First-principles data

DyPSe3S in P-1, magnesium on the dysprosium site by r²SCAN+rVV10 with HSE06 band edges (remark: further charges may be stable) -> number of unpaired non-4f electrons (q = 0) 1, number of unpaired non-4f electrons (q = -1) 0.00
BiMgVO5 in P21/c, Pm on Bi's site by r²SCAN with HSE06 band edges (remark: further charges may be stable) -> number of unpaired non-4f electrons (q = +2) 0.00, number of unpaired non-4f electrons (q = +1) 1, number of unpaired non-4f electrons (q = 0) 0.00